- In3P2As (I-4m2, tetragonal): r2SCAN elastic-constant Debye temperature T_D 283.9 K
- ScTaS2 (P-3m1, trigonal): PBE elastic-constant Debye temperature T_D 442.0 K
- Ga2AlSbAs2 (I-4m2, tetragonal): PBEsol elastic-constant Debye temperature T_D 311.0 K
- GeSi3 (P-4m2): PBEsol elastic-constant Debye temperature T_D 520.8 K